DFT results

formula & space group & system & theory & remark & result \\
\hline
niobium monosulfide (NbS) & P-6m2, hexagonal & - & rev-vdW-DF2 & without LO-TO splitting & highest zone-center phonon frequency 364 cm⁻¹ \\
Ba2TlIO6 & R-3, rhombohedral & - & r²SCAN+D3(BJ) & - & formation energy -1.79 eV per atom \\
TiCo3Al2 & P4/mmm, tetragonal & - & PBEsol+SOC & - & density of states within about 0.2 eV of the Fermi level 0.609 states/eV per atom; largest spin moment on one atom 0.361 μB; largest orbital moment on one atom, in size 0.017 μB \\
Li2CuRh3S6 & R-3, rhombohedral & - & WC & - & volume 15.2 Å³ per atom \\
Ba2O8I3Br & C2, monoclinic & - & SOGGA & - & hole mass (harmonic mean over directions) 1.322 m_e \\
InAlWO6 & P-31c & +3% biaxial strain in the (0001) plane & DFT (PBEsol) & - & calculated smallest direct gap 2.588 eV \\
RbP3 & I4/mcm, tetragonal & - & r²SCAN+D3(BJ)-ATM & - & mean electronic relative permittivity 4.775; long-wavelength refractive index (mean over directions) 2.185 \\
Mg2Cd & C2/c & - & DFT (r2SCAN) & - & electron-phonon coupling constant λ 0.284; electrons' mean free path at 300 K 18.85 nm \\
Cs2CoClF5 & I4mm, tetragonal & - & DFT (r2SCAN) & doubtful: the run may have ended in a false, metastable or unconverged electronic or spin state & net magnetic moment 0.56 μB per atom \\
K2Li4BiAs & Pmm2 & - & hybrid DFT (HSE06) & - & volume 26.2 Å³ per atom \\
TaVNbRu & Imma, orthorhombic & - & AM05 & doubtful: it includes the strain energy of another functional's geometry & energy of mixing from Ta2NbRu and V2NbRu in the P4/mmm structure 41.49 meV/atom \\
GaAlPSb & Pmc21 & - & DFT (r2SCAN) & - & mean electron effective mass 0.18 electron masses \\